Calculated properties

formula & space group & method & result \\
\hline
YPt6B2 & P6/mmm & DFT (r2SCAN) & interband ε2 (0.5 eV) 43; interband ε2 (0.75 eV) 17; interband ε2 (1 eV) 23; interband ε2 (1.25 eV) 22; interband ε2 (1.5 eV) 20; interband ε2 (2 eV) 17 \\
CuSe2O5 & C2/c & hybrid DFT (HSE06) & theoretical least direct gap 3.71 eV \\
Sc5Mg2Rh2Pt & P4/mbm & DFT (r2SCAN) & interband ε2 (3 eV) 10; interband ε2 (5 eV) 9.6 \\
PdAuGa2 & P21/m & DFT (r2SCAN) & mean Bader basin volume (Pd) 17.3 Å³; mean Bader basin volume (Au) 20.1 Å³; mean Bader basin volume (Ga) 13.3 Å³ \\
Sr2YbSbBr3 & P4/mmm & r2SCAN+rVV10 & hole mass (along c) 14 m_e \\
Cu2ZnSiSe2S2 & Fmm2 & DFT (r2SCAN) & bulk over shear modulus 2.29; longitudinal sound speed 5.15 km/s; transverse sound speed 2.70 km/s; mean sound speed 3.02 km/s; Debye temperature 335 K; minimum lattice thermal conductivity 0.81 W/(m K) \\
La2Rh3 & Cmce & DFT (r2SCAN) & states at the Fermi level per eV per atom of its element (La 5d) 0.44; states at the Fermi level per eV per atom of its element (La 4f) 0.060; states at the Fermi level per eV per atom of its element (Rh 4d) 1.00 \\
TaCo9Al2 & P4/mmm & DFT (r2SCAN) & states at Fermi level with spin-orbit coupling 0.59 per eV per atom; cohesive energy with spin-orbit coupling 4.87 eV/atom \\